First-principles data

Formula	Space group	System	Method	Remark	Result
2H-WS2 (P63/mmc) with 6.25% of the S atoms replaced by P (2.3×10²¹ cm⁻³)	-	bulk layered crystal, periodic array of neutral dopants, at the undoped r2SCAN+rVV10 lattice, no spin-orbit coupling	TASK on r2SCAN+rVV10 geometries	the same calculation in HSE06 missed its lab check	optical effective mass along c of the undoped host in the rigid-band approximation at the same hole concentration 1.17 mₑ; optical mass for E ⊥ c in the rigid-band model of the undoped crystal at matched hole density 0.724 mₑ
amorphous HfAl2O5	-	one He atom	PBE0-D3(BJ) on r2SCAN+rVV10 geometries	not checked against measurements; a learned potential made the glass	dissolution energy at the most favourable site (referenced to the free gas, negative for binding, 5-cell median) 0.27 eV
interstitial Li at the 180° domain wall on (010) in polar orthorhombic (Pca21) Hf0.5Zr0.5O2	-	with the tetragonal pattern reversed and the polar layers in register, which is locally Pbca, cations ordered in planes that alternate along c, charge +1, defect at (0, 0, 0.5) of the non-polar parent's cell, one defect per 53 Å² of wall	LDA on r2SCAN+rVV10 geometries	not checked against measurements; uncorrected for its images' field, which can attract the wall	trapping energy of the defect at the domain wall, positive if attractive -0.001 eV; abs(E_domain 1 − E_domain 2) of the defect 0.000 eV
InGaZnO4	P2/m	Tc on Ga's site, Ga and Zn ordered in rows, charge +2, spin 1, about Cs symmetry, nucleus: Tc with 5 O at 1.78 to 2.10 Å, part of the defect and with the most spin	hybrid DFT (HSE06)	transition-metal guests' couplings missed their lab check; the orbital term is left out, and may be large	isotropic ⁹⁹Tc hyperfine coupling a -324 MHz; axial ⁹⁹Tc hyperfine coupling b (A∥ = a + 2b) 65.6 MHz
gas-phase dissociative ionization e⁻ + NMe2 → NMe + CH3⁺ + 2 e⁻	-	parent molecule: dimethylaminyl radical	CCSD(T)//ωB97X-D3(BJ)	not checked against measurements	thermochemical threshold at 0 K 12.84 eV
wurtzite ZnO	-	point defect Ge_Zn, charge +2, no free-carrier scattering, averaged over directions	r2SCAN + T-matrix and Boltzmann transport	this method missed its lab check on dopants that give free carriers; the defect's scattering is probably a little low	lattice contribution to the thermal conductivity at 300 K with 1 × 10¹⁷ defects per cm³ 48.1 W/(m K); κ_lat(300 K) at a defect concentration of 1×10¹⁸ cm⁻³ 47.9 W/(m K); 300 K lattice thermal conductivity at a defect density of 1E19 cm-3 46.5 W/(m K); κ_latt(300 K) at a defect concentration of 1×10²⁰ cm⁻³ 37.2 W/(m K); phonon heat conductivity for 1 × 10²¹ defects per cubic centimeter at 300 K 17.9 W/(m K)
orthorhombic RhSi(001) surface	Pnma	outer planes as cut: Rh/Si/Si/Rh at depths of 0.0/0.9/1.7/2.6 Å, axes: 5.6 × 3.1 × 6.4 Å	optB88-vdW//rev-vdW-DF2	not checked against measurements	γ_surf 2.56 J/m2
amorphous In2O3	-	H atom (neighbours In at 1.85 Å (which has 5 O), In at 1.89 Å (4 O); nearest O at 2.66 and 2.80 Å) at an O vacancy holding one H (charge +1; as H on metal; the missing O was bonded to 3 In; nearest metals In at 1.6 Å, In at 2.2 Å, In at 2.4 Å, In at 3.1 Å and In at 3.8 Å)	LAK on r2SCAN geometries	such values missed their lab check, which had only other elements; a learned potential made the glass; includes a lasting rearrangement of the glass	electric quadrupole coupling constant C_Q of the ²H nucleus 0.065 MHz; η (EFG) 0.34